* Au2CaLaSb2 (space group P6_3/mmc), recoil-free γ-ray resonance absorption by gold-197: r²SCAN+rVV10 electric quadrupole splitting at the gold nucleus 1.88 mm/s, principal component of the electric field gradient at the gold site 17.8 ×10²¹ V/m², gold electric field gradient (EFG) asymmetry parameter 0.00
* Sc8PtAl2 (space group Immm): r²SCAN AFM ordering temperature (T_N) 274 K, T_MF 392 K, asymptotic Curie temperature 284 K, spin-wave bandwidth 436 meV, speed of the fastest magnons 29 km s⁻¹